SCAN+rVV10 gives CsRbOsO4 [I-4] a m_e* of 3.17 m0.
DFT (r2SCAN) gives trigonal CsNa2Cl3 [P-3m1] a m_e* of 0.47 m0.
DFT (r2SCAN) predicts that orthorhombic Pb4GaTaO8 [Cmmm] (under 6 GPa) has a m_e* of 0.35 m0.
AM05 gives rhombohedral Mg2LaTaO6 [R-3] (+1% uniaxial deformation along [11-20]) (remark: doubtful) a m_e* of 1.43 m0.
rVV10 predicts that orthorhombic carbon diselenide (CSe2) [Pbcn] (under 6 GPa) has a m_e* of 0.56 m0.
DFT (PBEsol) predicts that Na2CdBr4 [Cmmm] (-2.25% uniaxial strain along [001], other dimensions held) has a m_e* of 0.35 m0.
rVV10 predicts that SrPtCl6 [R-3m] (on the lattice of SrPtBr6) (remark: doubtful) has a m_e* of 0.55 m0.
hybrid DFT (HSE06) predicts that monoclinic Fr3YLu2S6 [C2/m] (remark: doubtful) has a m_e* of 0.43 m0.